DFT results

Q: What does DFT-r2SCAN give for the (0 0 1) facet of Ni5Si4 (P21/m) (no spin)?
A: The surface energy is 1.88 J/m².

Q: What does DFT-r2SCAN give for the (1 0 0) facet of ordered RuGe0.5Si0.5 (P21)?
A: The surface energy is 1.66 J/m².

Task: estimate the DFT-r2SCAN result for the (1 1 0) facet of Cs16Ag7Bi8RhCl48 (Fm-3m) (remark: may be polar).
Answer: surface energy 0.25 J/m²

Q: What does DFT-r2SCAN give for the (110) surface of Pt4AgSn5 (Cmcm)?
A: The surface energy is 0.99 J/m².

Q: What does DFT-r2SCAN give for the (100) surface of AgInSiS4 (I-4)?
A: The surface energy is 0.44 J/m².

Task: estimate the DFT-r2SCAN result for the (010) surface of Sc2SiSe (Cmcm).
Answer: surface energy 0.31 J/m²

Q: What does DFT-r2SCAN give for the (0 1 1) facet of Ba2TiO4 (P21/c)?
A: The surface energy is 0.70 J/m².

Q: What does DFT-r2SCAN give for the (1 0 0) facet of Sr16PdSn7O32 (P2/m)?
A: The surface energy is 1.05 J/m².

Task: estimate the r2SCAN+rVV10 result for the (3 1 0) facet of TlMoO3 (Pm-3m) (remark: perhaps lowered by a distortion).
Answer: surface energy 0.85 J/m²

Task: estimate the DFT-r2SCAN result for the (130) surface of ZnBeSe2 (Pmn21).
Answer: surface energy 0.38 J/m²

Task: estimate the DFT-r2SCAN result for the (1 0 1) facet of chalcopyrite CuGaTe2 (I-42d).
Answer: surface energy 0.43 J/m²

Q: What does DFT-r2SCAN give for the (1 0 0) facet of CuSc5S8 (F-43m)?
A: The surface energy is 0.46 J/m².

Q: What does r2SCAN+rVV10 give for the (110) surface of gamma-CuI (F-43m)?
A: The surface energy is 0.27 J/m².

Task: estimate the DFT-r2SCAN result for the (2 0 1) facet of Ho3Cu3AlSi2 (Cmc21).
Answer: surface energy 1.49 J/m²

Q: What does DFT-r2SCAN give for the (101) surface of K2CdSnO4 (I-4) (remark: perhaps lowered by a distortion)?
A: The surface energy is 0.59 J/m².

Task: estimate the DFT-PBEsol result for the (110) surface of B2 RuAl (Pm-3m).
Answer: surface energy 2.53 J/m²

Task: estimate the DFT-r2SCAN result for the (110) surface of FeCuAl2 (Fm-3m).
Answer: surface energy 1.54 J/m²

Q: What does DFT-r2SCAN give for the (1 0 0) facet of CuTiRuO6 (Cmmm)?
A: The surface energy is 0.80 J/m².

Task: estimate the DFT-r2SCAN result for the (1 0 0) facet of delta′-LiAl3.
Answer: surface energy 1.02 J/m²

Task: estimate the r2SCAN+rVV10 result for the (11-26) facet of LuAg3Sb2S6 (R3).
Answer: surface energy 0.41 J/m²

Task: estimate the r2SCAN+rVV10 result for the (001) surface of Cu2MgSnS4 (I-42m).
Answer: surface energy 0.50 J/m²

Task: estimate the DFT-r2SCAN result for the (10-10) surface of HoScRe3Os (P63mc).
Answer: surface energy 2.38 J/m²

Task: estimate the DFT-r2SCAN result for the (1 0 0) facet of Mg27Cd8SnTe36 (P-4m2).
Answer: surface energy 0.31 J/m²

Task: estimate the r2SCAN+rVV10 result for the (20-1) surface of ZnGa2Cl4 (P21/c) (remark: perhaps lowered by a distortion).
Answer: surface energy 0.18 J/m²